Relaxed structures from a DFT study of the gas-phase protolysis Mo(NH2)3Cl + NH3 → Mo(NH2)4 + HCl

They can include metastable forms and fragments. Learned potentials proposed many of the starting structures.

A free molecule (8 H, 1 Mo and 4 N atoms, triplet), relaxed in ωB97X-D3(BJ):
13
pbc="F F F"
Mo -0.092 0.017 0.072
N 1.214 1.209 -0.779
H 1.359 2.176 -0.524
H 1.682 0.994 -1.649
N -1.933 0.405 -0.447
H -2.158 0.883 -1.31
H -2.75 -0.08 -0.097
N 0.722 -1.581 -0.723
H 1.699 -1.642 -0.978
H 0.286 -2.492 -0.757
N -0.096 -0.016 2.024
H 0.56 -0.576 2.552
H -0.493 0.703 2.616

The reactants' complex (1 Cl, 9 H, 1 Mo and 4 N atoms, triplet), relaxed in ωB97X-D3(BJ):
15
pbc="F F F"
Mo -0.091 0.388 0.123
Cl 0.825 1.615 1.893
N 0.825 0.261 -1.576
H 0.566 0.855 -2.352
H 1.545 -0.395 -1.844
N -1.484 -0.917 0.432
H -2.456 -0.688 0.275
H -1.376 -1.888 0.69
N -1.309 1.862 -0.412
H -1.334 2.746 0.076
H -1.97 1.855 -1.176
N 1.382 -1.252 0.857
H 1.432 -2.105 0.31
H 1.136 -1.498 1.811
H 2.309 -0.839 0.894
